{"compound": "C7NTa12", "space_group": "P1", "method": "r2SCAN", "lowest plasma frequency of any direction [eV]": 2.76, "highest plasma frequency of any direction [eV]": 3.68, "plasma frequency along a [eV]": 2.77, "plasma frequency along b [eV]": 3.25, "plasma frequency along c [eV]": 3.38, "root-mean-square Fermi velocity [10⁵ m/s]": 3.07}
{"compound": "BaK4Na", "space_group": "P4mm", "method": "r2SCAN", "lowest plasma frequency of any direction [eV]": 2.47, "highest plasma frequency of any direction [eV]": 2.95, "plasma frequency along a [eV]": 2.47, "plasma frequency along b [eV]": 2.47, "plasma frequency along c [eV]": 2.95, "root-mean-square Fermi velocity [10⁵ m/s]": 4.65}
{"compound": "CaN4Ti3", "space_group": "R-3m", "method": "r2SCAN", "lowest plasma frequency of any direction [eV]": 3.28, "highest plasma frequency of any direction [eV]": 4.00, "plasma frequency along a [eV]": 4.00, "plasma frequency along b [eV]": 4.00, "plasma frequency along c [eV]": 3.28, "root-mean-square Fermi velocity [10⁵ m/s]": 4.79}
{"compound": "N18Sc12Ti5", "space_group": "P-1", "method": "r2SCAN", "lowest plasma frequency of any direction [eV]": 2.56, "highest plasma frequency of any direction [eV]": 3.12, "plasma frequency along a [eV]": 3.06, "plasma frequency along b [eV]": 2.63, "plasma frequency along c [eV]": 2.78, "root-mean-square Fermi velocity [10⁵ m/s]": 5.08}
{"compound": "LiY2O3", "space_group": "Immm", "method": "r2SCAN", "lowest plasma frequency of any direction [eV]": 0.49, "highest plasma frequency of any direction [eV]": 4.48, "plasma frequency along a [eV]": 4.48, "plasma frequency along b [eV]": 4.28, "plasma frequency along c [eV]": 0.49, "root-mean-square Fermi velocity [10⁵ m/s]": 5.68}